{"compound": "Al2Pt4YMg", "system": "(11-20)-oriented film, slab thickness of about 9 Å, indexed in the ordered cell, Mg atoms nearest the surface replaced with Zn", "method": "HSE06", "density of states within about 0.2 eV of the Fermi level [states/eV per atom]": 0.348}